First-principles data

We ran DD-RSH-CAM with spin-orbit coupling on trirutile-type Al2TeO6 and found that its theoretical excess of the least direct gap over the band gap by DD-RSH-CAM is 0.00 eV.
When trigonal PbMg2I6 (lead magnesium iodide) (No. 162) is calculated with DD-RSH-CAM with spin-orbit coupling, the theoretical excess of the least direct gap over the band gap by DD-RSH-CAM is 0.08 eV.
When rock-salt ZnS (Fm-3m) is calculated with DD-RSH-CAM with spin-orbit coupling, the theoretical excess of the least direct gap over the band gap by DD-RSH-CAM is 2.51 eV.
When rhombohedral PbCd(BO3)2 (No. 148) is calculated with DD-RSH-CAM with spin-orbit coupling, the theoretical excess of the least direct gap over the band gap by DD-RSH-CAM is 0.51 eV.